According to r²SCAN, CrRu$_6$Pd$_2$ (Immm) (remark: doubtful: it includes the strain energy of another functional's geometry) has an E$_f$ of 0.2 eV/atom.

At the SOGGA level, Ni3Sn-type Ti$_3$In shows a density of states N(E) averaged over approximately E$_F$ ± 0.4 eV of 1.286 states/eV per atom.

At the HSE level, an In substitutional on Sn (In$_{Sn}$) in Cd$_2$HfSnO$_6$ (R3) (1/4 substitution) (remark: doubtful: it includes the strain energy of another functional's geometry) shows a substitution energy E$_{sub}$ of 3.2 eV.

At the HSE level, a Pb$_3$S$_2$Se(1 0 0) slab (Immm) (t$_{film}$ = 10.5 Å) shows a valence band maximum below the vacuum level of 4.6 eV.

At the GGA-PBEsol level, substitutional Ag on the Zn site in kesterite-type Cu2ZnGeS4 (substitution level 1/4) shows a substitution energy E$_{sub}$ of 1.5 eV.

At the r²SCAN+SOC level, a VMo$_3$(0 1 0) slab (Immm) (t$_{film}$ = 4.4 Å) shows a density of states N(E) averaged over approximately E$_F$ ± 0.2 eV of 1.279 states/eV per atom.

According to r²SCAN+SOC, a SrPdRuGe$_2$(1 0 0) slab (I$\bar{4}$m2) (t$_{film}$ = 6.3 Å) has a WF of 3.8 eV.

According to GGA-PBEsol, a Si substitutional on Al (Si$_{Al}$) in LaGaAl (P6$_3$/mmc) (1/8 substitution) has a density of states N(E) averaged over approximately E$_F$ ± 0.4 eV of 0.626 states/eV per atom.

At the GGA-PBEsol level, AuCu$_2$SiS$_4$ (I$\bar{4}$2m) shows a frequency of the lowest Γ-point optical mode (negative values denote imaginary frequencies) of 45.15 cm⁻¹.

According to r²SCAN+D3(BJ), a neutral Te-on-W antisite in NbWS3Te (Pm) (36-atom cell, from the pure elements) has an energy of formation of 3.9 eV.

At the vdW-DF3-opt2 level, an IrPt(1 0 0) slab (P4/nmm) (t$_{film}$ = 6.8 Å) shows a density of states N(E) averaged over approximately E$_F$ ± 0.2 eV of 1.518 states/eV per atom.

At the GGA-PBEsol level, a CoIn$_5$(1 0 0) slab (I4/mcm) (t$_{film}$ = 6.9 Å) shows a WF of 4.1 eV.

According to HSE, the (010) surface of Nb3Pd (Cmmm) (8.7 Å film) has a WF of 4.3 eV.

According to PET-MAD-S 1.6 (machine-learned potential), a neutral N interstitial in Ba2MgAg3Sn4 (P-4m2) (30-atom cell, from the pure elements) has an energy of formation of 0.6 eV.

According to GGA-PBEsol, Ta substituting for W in HfW2O8 (P-3m1) (1 in 6) has a substitution energy E$_{sub}$ of 0.8 eV.

At the r²SCAN+D3(BJ) level, a neutral Ag antisite on the Mg site (Ag$_{Mg}$) in Mg$_3$Y$_3$AuAgCu (P3) (27-atom simulation cell) shows a density of states N(E) averaged over approximately E$_F$ ± 0.4 eV of 0.739 states/eV per atom.